Computed values

Crystal	System	Functional	Remark	Result
N dopant at the O site of amorphous In-Ga-O with cation ratio In:Ga = 1:5	in place of an O atom that had three Ga neighbors at 1.84, 1.90 and 1.98 Å, Fermi level at the bottom of the conduction band, with 1/2 N2 and 1/2 O2 as references	r2SCAN	a learned potential made the glass; not checked against measurements, and a related check on crystals missed; one site in one model	formation energy in charge state +1 5.37 eV
interstitial oxygen in low-density amorphous InGaZnO4 (5.53 g/cm³)	E_F = E_CBM, μ_O = ½E(O2), peroxide site, bond lengths at q = 0: O(1)–Ga 1.87 Å, O(1)–Zn 1.95 Å, O(2)–Zn 1.96 and 2.19 Å	HISS	a learned potential made the glass; not checked against measurements, and a related check on crystals missed; a single hole may be bound too weakly; one site in one model	formation energy in charge state -1 -0.54 eV
Rh(acac)2 adsorbed on Al/Rh-terminated RhAl(110)	acac: acetylacetonate	RPBE//rev-vdW-DF2	the same calculation in rev-vdW-DF2 missed its lab check	formation energy relative to Rh(s), CH4(g), H2O(g) and H2(g) 13.99 eV
[AlF(CH3CH(CH2)CH3)3] adsorbed on Al3Ta(110) terminated by a layer of Al atoms	-	optB88-vdW//rev-vdW-DF2	the same calculation in rev-vdW-DF2 missed its lab check	formation energy relative to Al(s), CH4(g), HF(g) and H2(g) 3.77 eV
BH adsorbed on the Ni(111) surface	-	optB88-vdW//rev-vdW-DF2	the same calculation in rev-vdW-DF2 missed its lab check	ΔE_form (ref. BH3(g) and H2(g)) -1.39 eV
Ru(dmbd)(CO) adsorbed on Ru(0001)	dmbd: 2,3-dimethylbutadiene	optB88-vdW//rev-vdW-DF2	the same calculation in rev-vdW-DF2 missed its lab check	formation energy relative to Ru(s), CH4(g), H2O(g) and H2(g) 5.42 eV
one added water molecule (whole or as two hydroxyls) in amorphous Ga-Zn oxide (Ga:Zn = 2:1)	at a site beside a void where it rests at charge 0 as two hydroxyls, with O bonded to Ga at 1.87 Å, Zn at 2.06 Å, and O bonded to Ga at 1.88 Å, Zn at 2.05 Å, Fermi level at the conduction band minimum, against water vapour	HISS	a learned potential made the glass; not checked against measurements, and a related check on crystals missed; without dispersion; one site in one model	formation energy in charge state 0 -0.81 eV
MoO2(CH3)I adsorbed on the Mo(110) surface	-	optB88-vdW//rev-vdW-DF2	the same calculation in rev-vdW-DF2 missed its lab check	ΔE_f (vs. Mo(s), CH4(g), HI(g), H2O(g), H2(g)) -4.36 eV
an N vacancy near the interface of Si3N4 on the polar faces of GaN	4.0 Å into the amorphous Si3N4 from interface 2, the N face, (000-1), of GaN against Si3N4, at a site bonded to 3 Si, Fermi level at the VBM of GaN, against N2 molecules	r2SCAN	one site in one model; the defect moves or rebonds away from this site; not checked against measurements	defect formation energy in charge state -1 4.86 eV
F_O defect in a-In-Ga-Zn-O with a cation ratio of In:Ga:Zn = 1:3:2	oxygen position formerly bound to gallium (1.87 Å) and indium (2.07, 2.07 Å), electron chemical potential at the CBM, atomic references ½F2 and ½O2	HSE06	a learned potential made the glass; not checked against measurements; one site in one model; the ion has left its site, so it's more like an interstitial near a neutral vacancy	formation energy in charge state -1 0.02 eV
tmm adsorbed on N-terminated ε-TaN(10-11)	tmm: trimethylenemethane	r2SCAN+rVV10//rev-vdW-DF2	the same calculation in rev-vdW-DF2 missed its lab check	ΔE_form (ref. CH4(g) and H2(g)) 2.01 eV
F_O defect in a-In-Ga-Zn-O with a cation ratio of In:Ga:Zn = 1:1:4	nearest neighbors of the original O atom: Ga (1.84 Å), Zn (1.99 Å), In (2.18 Å), Zn (2.25 Å), E_F = E_C, vs. ½F2 and ½O2	r2SCAN	a learned potential made the glass; not checked against measurements; one site in one model; in a larger cell the conduction band may take its electrons	formation energy in charge state -1 0.21 eV